DFT results

| Crystal | Case | Functional | Remark | Energy with respect to bulk rutile (P42/mnm) and gas-phase HCl at 0 K [meV per cation] | Energy of the parent bulk crystal relative to bulk rutile (P42/mnm) [meV per cation] |
|---|---|---|---|---|---|
| a free-standing (112) film of 6 cation layers cut from anatase (I41/amd) TiO2 | with 1 HCl taken up on each face per 29 Å² cell | LDA on r²SCAN+rVV10 geometries | not checked against measurements; these methods wrongly put other TiO2 phases below rutile | 46.9 | -35.8 |